## Si(100)-(2×1), with one H on each dimer atom, etch step (*Ge)(*Si)(*SiH)SiF + HF(g) + H2O(g) → (*Ge)(*Si)SiF2 + *SiH2 + H2O(g) (HF breaking the Si-Si dimer bond, with H2O as the proton's relay; Ge in place of one of the site's Si neighbours), 1.18 nm² cell
ωB97M-V//r2SCAN+rVV10 results
remark: r2SCAN+rVV10 missed its lab check on barriers
ΔE‡ relative to the adsorbed state: 1.11 eV
relative energy of the transition state, with the separated reactants as zero: 0.35 eV
reverse barrier height referenced to the adsorbed products: 2.22 eV

## OH-terminated amorphous SiO2 (4.1 OH nm⁻²), reaction C6H15OSi* + H* → C6H16OSi at a full inhibitor layer of (tert-butyl)(dimethylamino)dimethylsilane (bound by SiMe2(tBu)(NMe2) + H* → SiC6H15* + C2H7N; 2.1 per nm²), 1.45 nm² cell
rev-vdW-DF2//r2SCAN+rVV10 results
remark: r2SCAN+rVV10 missed its lab check on layers' densities and losses; one patch of a glass that a learned potential made; the products lie above the transition state; the slab has a lower form
energy barrier: 1.25 eV